DFT results

alpha-CuGaO2, temperature: 300 / r²SCAN / lattice thermal conductivity in its best direction at 300 K by the Boltzmann equation in r2SCAN: 42.76 W/(m K) / mean lattice thermal conductivity with one isotope of each element at 300 K by the Boltzmann equation in r2SCAN: 30.47 W/(m K) / share of the heat-carrying phonons' scattering that is by four-phonon collisions at 300 K by the Boltzmann equation in r2SCAN: 14.1 % / free path beyond which half of the heat is carried at 300 K by the Boltzmann equation in r2SCAN: 138.0 nm / lattice thermal conductivity along a at 300 K by the Boltzmann equation in r2SCAN: 23.54 W/(m K) / lattice thermal conductivity along b at 300 K by the Boltzmann equation in r2SCAN: 23.54 W/(m K)